First-principles data

* LiC2 [P6/mmm], (10-10) surface: r2SCAN γ_surf 0.11 J m⁻²
* ThTe₄ [P4/mcc]: HSE06 theoretical electronic band gap 0.21 eV